Computed values

According to HISS, the oxygen vacancy (V_O) with adjacent aluminum-for-hafnium substitution (2 Al for 2 Hf) near the interface of amorphous In2O3 with amorphous HfO2 (0.0 Å into the amorphous HfO2 from interface 1) (remark: one site in one model; a metastable level in HSE06; the same calculation in HSE06 missed its lab check) has an ε(+2/+1) − E_VBM, a-In2O3 of 2.86 eV.

At the optB88-vdW//r²SCAN+rVV10 level, the reaction AsH3 → AsH2* + H* on bare Si0.5Ge0.5(100), with buckled dimers (p(2×2)) (1.22 nm² cell) (remark: not checked against measurements; one random arrangement of the alloy) shows a reaction energy to the adsorbed products, relative to the separated reactants of -1.53 eV.

At the LAK on r²SCAN geometries level, an O atom (bonded to 3 Zn; 3.75 Å from the defect) at interstitial H (charge +1; as a hydroxyl; nearest metals Zn at 2.4 Å, Zn at 2.6 Å, Zn at 2.6 Å, Zn at 2.6 Å and Zn at 2.7 Å) in amorphous Ga-Zn-O with Ga:Zn = 1:5 (remark: such values missed their lab check; a learned potential made the glass) shows a ¹⁷O quadrupole coupling constant (C_Q) of 4.72 MHz.

According to PBEsol ΔSCF on r²SCAN+rVV10 geometries, a Si atom (in C4H13N2Si; bonded to H and 2 N, and to N of the surface) of reacted SiH(NMe2)3 (split into C4H13N2Si (on Al and N) and C2H6N (on Al)) on bare, unpassivated (10-10) AlN (coverage 1.08 per nm²) (remark: its lab check passed, but had no case like this; other products may be lower) has a Si 2p3/2 binding energy (referenced to the vacuum level of the adsorbate-free surface, calibrated to one measured line) of 106.26 eV.

According to r²SCAN on r²SCAN+rVV10 geometries, one triplet O2 molecule in amorphous SiO2 (at one cell's bottleneck, in a ring of 9 Si and 9 O atoms, centred 2.25 Å from the nearest atom of the undisturbed glass, closest contact O to O 2.56 Å) (remark: not checked against measurements; a learned potential made the glass; the search can miss sites where the gas takes an electron or reacts) has a percolation barrier for permeation through the glass, measured from the free gas of 0.81 eV and a diffusion activation energy ED (maximum along the most favourable pathway through the glass, measured from the most stable site) of 0.92 eV.

According to transition-state theory on HSE06-D3(BJ)//r²SCAN+rVV10, the reaction O-H* + Ru(tmm)(CO)3 → O-Ru(CO)3(tmm·H)* (Ru(tmm)(CO)3 = tricarbonyl(trimethylenemethane)ruthenium) at a full inhibitor layer of (dimethylamino)trimethylsilane (bound by SiMe3(NMe2) + H* → SiC3H9* + C2H7N; 3.4 per nm²) on non-crystalline InGaZnO4 with 6.9 surface OH groups per square nanometer (1.16 nm² cell, gas at 10 Pa) (remark: not checked against measurements; a surface atom is drawn up, over an unknown barrier; from a constrained structure, not a true saddle; one patch of a glass that a learned potential made; the slab has a lower form; with estimated vibrations) has an activation energy for reaction out of the adsorbed state from the Arrhenius equation at 250 °C of 3.59 eV, a log10 of the rate constant from the adsorbed state in s⁻¹ at 250 °C of -21.7 and a log10 of the reaction probability at 250 °C of -35.9.

At the LAK on r²SCAN geometries level, a Zn atom (bonded to 4 O at 1.96 to 2.07 Å) in amorphous In-Zn-O with In:Zn = 1:1 (defect-free, quenched sample 3) (remark: such values missed their lab check; a learned potential made the glass) shows a zinc-67 quadrupolar coupling C_Q of 17.9 MHz.

According to r2SCAN meta-GGA, S impurity in the Σ5 (001) twist GB of fcc Rh (one solute atom per 0.72 nm²) (remark: only its sign was checked against measurements) has a Rice-Wang change in cleavage work per impurity atom (negative when embrittling), impurity at its minimum-energy site on either cleaved surface of -2.73 eV and a change in ideal work of separation per area, solute in its most stable free-surface site on either side of -0.61 J/m2.